Simulation summary

| formula | space group | case | method | remark | result |
|---|---|---|---|---|---|
| single Ni adatom at a triangular-microfacet step edge (B step) on the (0001) face of Mg | - | - | r²SCAN+rVV10 | this method missed its lab check on barriers; the adatom is metastable, as it's lower once it enters or rearranges the surface | terrace hopping barrier, upper terrace 0.105 eV; step-edge diffusion barrier (hopping along the step's foot) 0.271 eV; step-down diffusion barrier via the hopping mechanism, relative to the upper-edge site 0.533 eV; ES barrier for descent by hopping, E$_{saddle}$(step) − E$_{saddle}$(terrace) 0.427 eV; exchange barrier for interlayer transport down the step, measured from the upper-edge site 0.034 eV; saddle-point energy for step descent by exchange relative to the terrace-diffusion saddle point -0.072 eV |
| monoclinic ZrO$_{2}$ | - | Sc-on-Zr substitution complexed with a Ta-on-Zr substitution, charge +1, spin 1/2, about C1 symmetry, nucleus: O with 3 Zr at 2.06 to 2.16 Å, 2.73 Å from the atom with the most spin | HSE06 | - | isotropic part of the ¹⁷O hyperfine tensor -3.60 MHz; ¹⁷O anisotropic hfi parameter (A∥ − a)/2 -5.11 MHz; spin-up minus spin-down electron count in the atom's Voronoi cell 0.028 electrons; integrated s spin density inside the atomic PAW sphere 0.001 electrons; p-projected spin magnetization within the atom's PAW sphere 0.026 electrons |
| anatase TiO$_{2}$ | - | Co-on-Ti substitution, charge -1, spin 2, about Cs symmetry, nucleus: O with 2 Ti at 1.87 to 1.88 Å and 1 Co at 2.09 Å, 2.09 Å from the atom with the most spin | r²SCAN on HSE06 geometries | - | ¹⁷O NQCC 1.58 MHz; spin-up minus spin-down electron count in the atom's Voronoi cell 0.100 electrons |
| amorphous In-Ga-Zn oxide (In:Ga:Zn = 3:1:1) | - | O atom (bonded to 3 In and 1 Ga; 2.87 Å from the defect) at an O vacancy (charge 0; the missing O was bonded to 4 In; nearest metals In at 1.8 Å, In at 2.1 Å, In at 2.4 Å, In at 2.6 Å and In at 3.8 Å) | r²SCAN | not checked against measurements; a learned potential made the glass; with the core hole its sign may differ | initial-state O 1s core-level shift (CLS) from the mean O binding energy in the defect-free film 0.92 eV; ΔE$_{B}$(O 1s, initial state) with respect to the same site in the defect-free cell 0.29 eV |
| amorphous indium gallium oxide (1:5 In:Ga) with one O replaced by N | - | averaged over sites, Fermi level at E$_{C}$, chemical potentials from ½N$_{2}$ and ½O$_{2}$ | HISS | a learned potential made the glass; not checked against measurements, and a related check on crystals missed | formation energy in charge state +1 6.53 eV; formation energy in charge state -1 3.23 eV |
| C | Fd$\bar{3}$m, no. 227 | Pt substitutional, charge +1, spin 1/2, about C3v symmetry, nucleus: C with 4 C at 1.52 to 1.55 Å, 2.26 Å from the atom with the most spin, mean of 3 alike | HSE06 | - | principal ¹³C hyperfine coupling constant of smallest magnitude 30.2 MHz; principal ¹³C hyperfine coupling constant of intermediate magnitude 30.3 MHz; largest-magnitude principal component of the carbon-13 HFC tensor 41.6 MHz; core-polarization contribution to the ¹³C isotropic hyperfine coupling constant -3.19 MHz |
| hydroxylated hexagonal La$_{2}$O$_{3}$(0001) (10.0 OH/nm²) | - | Cl atom (bonded to 2 La of the surface; accepting 3 H bonds from O) of reacted SiMe3Cl (split into C3H9Si (on O) and Cl (on La)), areal coverage of 0.83 per square nanometer | HSE06 ΔSCF on r²SCAN+rVV10 geometries | its lab check passed, but had no case like this; one of several forms of this termination; the surface is metastable, as it has a lower form; other products may be lower; a little less sure, as it converged slowly | BE(Cl 2p3/2) relative to E$_{vac}$ of the surface prior to adsorption (single-line experimental calibration) 201.39 eV |
| gaseous Sc(OAc)3 | - | name: tris(acetato)scandium | ωB97M-V//ωB97X-D3(BJ) | the ion is at best metastable | C(2p) character of the attached electron's orbital at the anion's equilibrium geometry 47 %; O(2p) character of the attached electron's orbital at the anion's equilibrium geometry 25 %; C(2s) character of the attached electron's orbital at the anion's equilibrium geometry 7 %; H(1s) character of the attached electron's orbital at the anion's equilibrium geometry 6 %; Sc(3d) character of the attached electron's orbital at the anion's equilibrium geometry 5 %; contribution from outside the free atoms' occupied shells to the extra electron's orbital in the optimised anion 7 % |
| Cu | Fm$\bar{3}$m, no. 225 | ordered Ru-for-Cu substitution (1 per 16 Cu sites), neutral Im-3m Cu$_{15}$Ru cell, [110] uniaxial tensile loading, all other stresses relaxed to zero | r²SCAN | run without spin, though a magnetic state lies lower at the highest stress | d(Cu–Cu) (most elongated Cu–Cu bond, tensile strain ε = 0%) 2.521 Å; d(Cu–Cu) (most elongated Cu–Cu bond, tensile strain ε = 1%) 2.551 Å; d(Cu–Cu) (most elongated Cu–Cu bond, tensile strain ε = 2.5%) 2.598 Å; d(Cu–Cu) (most elongated Cu–Cu bond, tensile strain ε = 5%) 2.677 Å; d(Cu–Cu) (most elongated Cu–Cu bond, tensile strain ε = 6.2%) 2.716 Å; d(Cu–Cu) (most elongated Cu–Cu bond, tensile strain ε = 6.8%) 2.735 Å |
| partially F-substituted Ge(100)-(2×1):Cl (one Cl per dimer atom, 1.6 Cl nm⁻² exchanged for F) | - | 1.28 nm² slab cell | HSE06//r²SCAN+rVV10 | r2SCAN+rVV10 missed its lab check on level shifts | shift of the vacuum level from the unmodified surface, relative to the potential deep in the slab 0.16 eV |
| cubic Y2O3 | Ia-3 | Zr on Y's site next to Zr on Y's site, charge 0, on the Y site with 6 O at 2.25 to 2.33 Å, atom: Zr with 6 O at 2.11 to 2.43 Å, part of the defect | PBEsol ΔSCF on r²SCAN geometries | such values missed their lab check, which had only other elements | ΔE$_{B}$(Zr 3d) relative to Zr_Y (q = +1) -1.21 eV |
| adsorbed NO on a hydroxylated monoclinic HfO$_{2}$($\bar{1}$11) slab with 2.3 terminal OH, 2.3 bridging OH and 2.3 H$_{2}$O per square nanometre | - | intact molecule, surface coverage 0.76 nm^-2 | r²SCAN+rVV10 | - | shortest bond from adsorbate N to surface Hf 2.45 Å; largest Δd(N-O) on adsorption -0.001 Å |
| diffusion of niobium in bulk iridium | - | - | PBEsol | the same calculation in r2SCAN missed its lab check | diffusion barrier of the Nb_IrV_Ir pair 2.93 eV |
| Si2N2O | Cmc21 | N on O's site, net spin 1 μB at charge 0 and 0 μB at charge -1 | HSE06 | such energies were too low in their lab check | vertical luminescence energy for conduction-band electron capture, initial defect charge 0 3.39 eV; vertical photoionization energy for electron emission from charge state -1 5.56 eV; classical (Franck-Condon) emission energy for radiative hole capture at charge -1 1.04 eV; vertical optical transition energy for hole ionization at q = 0 3.21 eV |
| bare non-crystalline Al$_{2}$O$_{3}$ | - | intact adsorbed MeOH, areal coverage of 0.90 per square nanometer | r²SCAN on r²SCAN+rVV10 geometries | one small patch, and a learned potential made the glass; at best metastable, as a reacted form is lower | vacuum-level shift upon adsorption (vs. the adsorbate-free surface) -0.99 eV |
| reaction Cu(hfac)(vtms)* → Cu(hfac)* + vtms* on Al-terminated θ-CuAl2(001) precovered with 1.6 hfac per nm² | - | 1.83 nm² cell, hfac: hexafluoroacetylacetonate, vtms: vinyltrimethylsilane, SiC5H12 | harmonic transition-state theory on RPBE//rev-vdW-DF2 | the surface itself rearranges; the layer rearranges into a higher form than its reference, and a lower one may exist; may be too fast, as any rise to the separated fragments isn't counted; further bonds break past the saddle; the reactant is unbound in this method, so this means little | log10 of the rate constant of the forward reaction in s⁻¹ at 200 °C 5.9; log10 of the rate constant of the forward reaction in s⁻¹ at 300 °C 7.3; log10 of the rate constant of the forward reaction in s⁻¹ at 400 °C 8.3 |
| N$_{2}$O* dissociation to N$_{2}$* + O* on CH$_{2}$CHCHCH$_{2}$/Ru(0001) with 2.0 CH$_{2}$CHCHCH$_{2}$ species/nm² | - | slab cell with a surface area of 1.02 nm² | r²SCAN+rVV10//rev-vdW-DF2 | the same calculation in rev-vdW-DF2 missed its lab check on clean surfaces' barriers; the clean surface's value is doubtful | E$_{TS}$(covered) − E$_{TS}$(clean), both relative to the gas phase -0.02 eV |
| 2H-MoTe2 (P63/mmc) with Si on 2.08% of the Te sites (5.4×10²⁰ cm⁻³) | - | bulk layered crystal, periodic array of neutral dopants, at the undoped r2SCAN+rVV10 lattice, no spin-orbit coupling | LAK on r²SCAN+rVV10 geometries | not checked against measurements; one dopant per cell can't show mixed charge states | number of itinerant carriers in the host bands per dopant 0.00 |
| silicon (100) surface, initially bare with p(2×2) buckled dimers, with 10.2 × 10¹⁴ N atoms/cm² adsorbed | - | 1.18 nm² slab cell | rev-vdW-DF2//r²SCAN+rVV10 | a rebuilt layer, which a real surface needn't reach; r2SCAN+rVV10 missed its lab check on level shifts | shift of the vacuum level from the unmodified surface, relative to the potential deep in the slab 0.11 eV |
| slab model of the tetragonal HfO$_{2}$ (101) surface (P42/nmc, free-standing, 6 cation layers) | - | indexed on a 3.6 × 3.6 × 5.2 Å cell, with 2 H2O taken up on each face, doped with 2 Al for Hf and 1 O vacancy per 45 Å² cell, dopants in the second cation layer at the face with the lower vacuum level before doping | r²SCAN on r²SCAN+rVV10 geometries | not checked against measurements; includes the doped film's leaving its phase; sensitive to the arrangement of H | ΔE$_{vac}$(doped) − ΔE$_{vac}$(undoped), both taken as the originally higher-E$_{vac}$ face minus the originally lower one 2.58 eV |
| amorphous mixed oxide of indium, gallium and zinc in the atomic proportions 3:2:1 | - | O atom (bonded to 1 Ga and 2 Zn; to 1 Ga and 3 Zn without the defect; 2.61 Å from the defect) at interstitial H (charge -1; as H on metal; nearest metals Zn at 1.6 Å, In at 1.9 Å, In at 2.8 Å, Ga at 3.1 Å and In at 3.4 Å) | LAK on r²SCAN geometries | such values missed their lab check; a learned potential made the glass; usually not the lowest form at this charge; includes a lasting rearrangement of the glass | oxygen-17 quadrupolar coupling C_Q 3.76 MHz |
| amorphous InGaZnO$_{4}$ slab bearing 6.9 OH per square nanometer of surface | - | band of the torsion of OH bonded to Ga (one mode per cell) at the reacting site before the step O-H* + O-AlMe2* → (O)2AlMe* + CH4 (earlier: AlMe3 monomer binds at O-H and loses Me as CH4), 1.2 nm² per periodic cell | r²SCAN+rVV10 | not checked against measurements; one small patch, and a learned potential made the glass; noisy force constants | I$_{IR}$ per cell (E ⊥ surface) 18 km/mol |
| bare β-Si3N4(0001) | - | surface Si atom (bonded to 3 N, and to N of the adsorbate; 0.2 Å below the adsorbate-free surface's top heavy atom; Si-N 1.72 to 1.77 Å, Si-adsorbate N 1.84 Å) beside intact adsorbed Sn(NMe2)4, coverage 0.67 per nm² | r²SCAN ΔSCF on r²SCAN+rVV10 geometries | its lab check passed, but had no case like this; the surface is metastable, as it has a lower form | BE(Si 2p3/2) relative to E$_{vac}$ of the surface prior to adsorption (single-line experimental calibration) 107.54 eV; ΔBE(Si 2p3/2) vs. the substrate peak 0.74 eV; initial-state contribution to the Si 2p3/2 core-level shift relative to the substrate peak 0.82 eV; final-state term of ΔE$_{B}$(Si 2p3/2) relative to the substrate peak -0.08 eV |
| α-In$_{2}$Se$_{3}$-type single layer of AlGaSe$_{2}$Te whose five atomic planes run Se, Al, Te, Ga, Se from the bottom up | - | optimized from a polar initial structure, lower metal tetrahedrally and upper metal octahedrally coordinated | LDA | not checked against measurements; rough, as the gap is nearly or fully closed; the polar form is unstable; another form is lower than the polar one | VBM relative to the vacuum level above -5.047 eV; CBM energy referenced to the top-surface vacuum level -5.339 eV |